DFT results

We ran r²SCAN on Sr4RhTaO8 in Cmmm, #65 and found that its square root of the per-axis mean-square displacement (MSD) of Sr at 298 K is 0.085 Å, its square root of the per-axis mean-square displacement (MSD) of Rh at 298 K is 0.050 Å, its square root of the per-axis mean-square displacement (MSD) of Ta at 298 K is 0.054 Å and its square root of the per-axis mean-square displacement (MSD) of O at 298 K is 0.094 Å. When ordered Ba0.25Sr0.75S in Cmmm, #65 is calculated with r²SCAN+rVV10, the square root of the per-axis mean-square displacement (MSD) of Ba at 298 K is 0.091 Å, the square root of the per-axis mean-square displacement (MSD) of Sr at 298 K is 0.093 Å and the square root of the per-axis mean-square displacement (MSD) of S at 298 K is 0.096 Å. When CaTaWO6 in P42nm, #102 is calculated with r²SCAN+U, the square root of the per-axis mean-square displacement (MSD) of Ca at 298 K is 0.081 Å, the square root of the per-axis mean-square displacement (MSD) of Ta at 298 K is 0.060 Å, the square root of the per-axis mean-square displacement (MSD) of W at 298 K is 0.056 Å and the square root of the per-axis mean-square displacement (MSD) of O at 298 K is 0.081 Å. When Ba4Ir3O10 in P21/c, #14 is calculated with r²SCAN, the square root of the per-axis mean-square displacement (MSD) of Ba at 298 K is 0.095 Å, the square root of the per-axis mean-square displacement (MSD) of Ir at 298 K is 0.064 Å and the square root of the per-axis mean-square displacement (MSD) of O at 298 K is 0.096 Å. We ran r²SCAN on Ca3Sc2Ge3O12 garnet and found that its square root of the per-axis mean-square displacement (MSD) of Ca at 298 K is 0.079 Å, its square root of the per-axis mean-square displacement (MSD) of Sc at 298 K is 0.065 Å, its square root of the per-axis mean-square displacement (MSD) of Ge at 298 K is 0.061 Å and its square root of the per-axis mean-square displacement (MSD) of O at 298 K is 0.077 Å. When VS3 in P21/m is calculated with r²SCAN+rVV10, the square root of the per-axis mean-square displacement (MSD) of V at 298 K is 0.078 Å and the square root of the per-axis mean-square displacement (MSD) of S at 298 K is 0.096 Å. We ran r²SCAN on ZnAu2F8 in P21/c and found that its square root of the per-axis mean-square displacement (MSD) of Zn at 298 K is 0.112 Å, its square root of the per-axis mean-square displacement (MSD) of Au at 298 K is 0.107 Å and its square root of the per-axis mean-square displacement (MSD) of F at 298 K is 0.145 Å. When MgGe(PO4)2 in C2/m, #12 is calculated with r²SCAN, the square root of the per-axis mean-square displacement (MSD) of Mg at 298 K is 0.089 Å, the square root of the per-axis mean-square displacement (MSD) of Ge at 298 K is 0.058 Å, the square root of the per-axis mean-square displacement (MSD) of P at 298 K is 0.058 Å and the square root of the per-axis mean-square displacement (MSD) of O at 298 K is 0.075 Å. We ran r²SCAN on BaBi2Al4O12 in I4/m, #87 and found that its square root of the per-axis mean-square displacement (MSD) of Ba at 298 K is 0.100 Å, its square root of the per-axis mean-square displacement (MSD) of Bi at 298 K is 0.056 Å, its square root of the per-axis mean-square displacement (MSD) of Al at 298 K is 0.063 Å and its square root of the per-axis mean-square displacement (MSD) of O at 298 K is 0.072 Å. When RhO2 in P42/mnm is calculated with r²SCAN, the square root of the per-axis mean-square displacement (MSD) of Rh at 298 K is 0.046 Å and the square root of the per-axis mean-square displacement (MSD) of O at 298 K is 0.067 Å. When Ba3Hf2ZrO9 in P-3m1, #164 is calculated with r²SCAN, the square root of the per-axis mean-square displacement (MSD) of Ba at 298 K is 0.082 Å, the square root of the per-axis mean-square displacement (MSD) of Hf at 298 K is 0.052 Å, the square root of the per-axis mean-square displacement (MSD) of Zr at 298 K is 0.054 Å and the square root of the per-axis mean-square displacement (MSD) of O at 298 K is 0.095 Å. We ran r²SCAN+rVV10 on Ba3Se2S in P-3m1, #164 and found that its square root of the per-axis mean-square displacement (MSD) of Ba at 298 K is 0.099 Å, its square root of the per-axis mean-square displacement (MSD) of Se at 298 K is 0.103 Å and its square root of the per-axis mean-square displacement (MSD) of S at 298 K is 0.105 Å. We ran r²SCAN+U on CaMnSbO6 in P-31c, #163 and found that its square root of the per-axis mean-square displacement (MSD) of Ca at 298 K is 0.091 Å, its square root of the per-axis mean-square displacement (MSD) of Mn at 298 K is 0.079 Å, its square root of the per-axis mean-square displacement (MSD) of Sb at 298 K is 0.076 Å and its square root of the per-axis mean-square displacement (MSD) of O at 298 K is 0.093 Å. We ran r²SCAN on Sr2PtSbO6 in C2/m, #12 and found that its square root of the per-axis mean-square displacement (MSD) of Sr at 298 K is 0.086 Å, its square root of the per-axis mean-square displacement (MSD) of Pt at 298 K is 0.063 Å, its square root of the per-axis mean-square displacement (MSD) of Sb at 298 K is 0.062 Å and its square root of the per-axis mean-square displacement (MSD) of O at 298 K is 0.089 Å. When AuGaO2 in P63/mmc, #194 is calculated with r²SCAN, the square root of the per-axis mean-square displacement (MSD) of Au at 298 K is 0.074 Å, the square root of the per-axis mean-square displacement (MSD) of Ga at 298 K is 0.065 Å and the square root of the per-axis mean-square displacement (MSD) of O at 298 K is 0.070 Å. When Na5Nd4Si4O16F in I-4, #82 is calculated with r²SCAN, the square root of the per-axis mean-square displacement (MSD) of Na at 298 K is 0.142 Å, the square root of the per-axis mean-square displacement (MSD) of Nd at 298 K is 0.071 Å, the square root of the per-axis mean-square displacement (MSD) of Si at 298 K is 0.071 Å, the square root of the per-axis mean-square displacement (MSD) of O at 298 K is 0.100 Å and the square root of the per-axis mean-square displacement (MSD) of F at 298 K is 0.118 Å. We ran r²SCAN on Ba2Ho(BO3)2Cl in P21/m, #11 and found that its square root of the per-axis mean-square displacement (MSD) of Ba at 298 K is 0.098 Å, its square root of the per-axis mean-square displacement (MSD) of Ho at 298 K is 0.072 Å, its square root of the per-axis mean-square displacement (MSD) of B at 298 K is 0.083 Å, its square root of the per-axis mean-square displacement (MSD) of O at 298 K is 0.103 Å and its square root of the per-axis mean-square displacement (MSD) of Cl at 298 K is 0.142 Å. When olivine CoPO4 is calculated with r²SCAN+U, the square root of the per-axis mean-square displacement (MSD) of Co at 298 K is 0.073 Å, the square root of the per-axis mean-square displacement (MSD) of P at 298 K is 0.067 Å and the square root of the per-axis mean-square displacement (MSD) of O at 298 K is 0.084 Å. We ran r²SCAN+U on FeAuO4 in I41md, #109 and found that its square root of the per-axis mean-square displacement (MSD) of Fe at 298 K is 0.064 Å, its square root of the per-axis mean-square displacement (MSD) of Au at 298 K is 0.048 Å and its square root of the per-axis mean-square displacement (MSD) of O at 298 K is 0.081 Å. We ran r²SCAN on CaTi(SO4)3 in R3c, #161 and found that its square root of the per-axis mean-square displacement (MSD) of Ca at 298 K is 0.101 Å, its square root of the per-axis mean-square displacement (MSD) of Ti at 298 K is 0.076 Å, its square root of the per-axis mean-square displacement (MSD) of S at 298 K is 0.088 Å and its square root of the per-axis mean-square displacement (MSD) of O at 298 K is 0.129 Å. When Cu4PtO5 in P2/m, #10 is calculated with r²SCAN, the square root of the per-axis mean-square displacement (MSD) of Cu at 298 K is 0.078 Å, the square root of the per-axis mean-square displacement (MSD) of Pt at 298 K is 0.067 Å and the square root of the per-axis mean-square displacement (MSD) of O at 298 K is 0.082 Å. When Cu3PS4 in I-42m, #121 is calculated with r²SCAN, the square root of the per-axis mean-square displacement (MSD) of Cu at 298 K is 0.119 Å, the square root of the per-axis mean-square displacement (MSD) of P at 298 K is 0.080 Å and the square root of the per-axis mean-square displacement (MSD) of S at 298 K is 0.090 Å. We ran r²SCAN on B1 CdS and found that its square root of the per-axis mean-square displacement (MSD) of Cd at 298 K is 0.104 Å and its square root of the per-axis mean-square displacement (MSD) of S at 298 K is 0.107 Å. When BaIn2P2 in P63/mmc is calculated with r²SCAN+rVV10, the square root of the per-axis mean-square displacement (MSD) of Ba at 298 K is 0.097 Å, the square root of the per-axis mean-square displacement (MSD) of In at 298 K is 0.098 Å and the square root of the per-axis mean-square displacement (MSD) of P at 298 K is 0.091 Å. We ran r²SCAN on Al2GeO5 in Cmcm, #63 and found that its square root of the per-axis mean-square displacement (MSD) of Al at 298 K is 0.061 Å, its square root of the per-axis mean-square displacement (MSD) of Ge at 298 K is 0.055 Å and its square root of the per-axis mean-square displacement (MSD) of O at 298 K is 0.072 Å. When PrP5 in P21/m is calculated with r²SCAN, the square root of the per-axis mean-square displacement (MSD) of Pr at 298 K is 0.086 Å and the square root of the per-axis mean-square displacement (MSD) of P at 298 K is 0.092 Å. We ran r²SCAN on C15 SrPt2 and found that its square root of the per-axis mean-square displacement (MSD) of Sr at 298 K is 0.092 Å and its square root of the per-axis mean-square displacement (MSD) of Pt at 298 K is 0.081 Å. When AgCu2TaSe4 in P-42m is calculated with r²SCAN+rVV10, the square root of the per-axis mean-square displacement (MSD) of Ag at 298 K is 0.152 Å, the square root of the per-axis mean-square displacement (MSD) of Cu at 298 K is 0.129 Å, the square root of the per-axis mean-square displacement (MSD) of Ta at 298 K is 0.090 Å and the square root of the per-axis mean-square displacement (MSD) of Se at 298 K is 0.113 Å. When Mg2GaPN4 in Pmn21, #31 is calculated with r²SCAN, the square root of the per-axis mean-square displacement (MSD) of Mg at 298 K is 0.069 Å, the square root of the per-axis mean-square displacement (MSD) of Ga at 298 K is 0.060 Å, the square root of the per-axis mean-square displacement (MSD) of P at 298 K is 0.052 Å and the square root of the per-axis mean-square displacement (MSD) of N at 298 K is 0.064 Å. We ran r²SCAN+U on Ba2Ni3F10 in C2/m, #12 and found that its square root of the per-axis mean-square displacement (MSD) of Ba at 298 K is 0.094 Å, its square root of the per-axis mean-square displacement (MSD) of Ni at 298 K is 0.079 Å and its square root of the per-axis mean-square displacement (MSD) of F at 298 K is 0.113 Å. We ran r²SCAN+rVV10 on CaI2 in P-3m1, #164 and found that its square root of the per-axis mean-square displacement (MSD) of Ca at 298 K is 0.153 Å and its square root of the per-axis mean-square displacement (MSD) of I at 298 K is 0.153 Å. When La3Se4 in I-43d is calculated with r²SCAN+rVV10, the square root of the per-axis mean-square displacement (MSD) of La at 298 K is 0.097 Å and the square root of the per-axis mean-square displacement (MSD) of Se at 298 K is 0.094 Å.